r²SCAN gives As4PdSn5 (I4/mmm) a states at the Fermi level of 0.42 per eV per atom.
r²SCAN predicts that Au6La2Sn (P-3m1) has a states at the Fermi level of 0.41 per eV per atom.
r²SCAN+rVV10 gives MnNbSe4 (P2/m) a states at the Fermi level of 0.35 per eV per atom.
r²SCAN predicts that Cu7Mg3Si4 (C2/m) has a states at the Fermi level of 0.26 per eV per atom.
r²SCAN gives Mn9Ta2Zr (R-3m) a states at the Fermi level of 0.60 per eV per atom.
r²SCAN predicts that NbNi2TaV2 (Amm2) has a states at the Fermi level of 0.85 per eV per atom.
r²SCAN gives FeNi (P63/mmc) a states at the Fermi level of 0.93 per eV per atom.
r²SCAN gives Au3Ga4RhSr2 (P-4m2) a states at the Fermi level of 0.52 per eV per atom.